First-principles data

Within r2SCAN0, SrY2F8 (C2/m) is found to have a formation energy of -4.52 eV atom⁻¹. PdTe4 (Pmna) was studied in r2SCAN+rVV10, where its formation energy equals -0.14 eV atom⁻¹.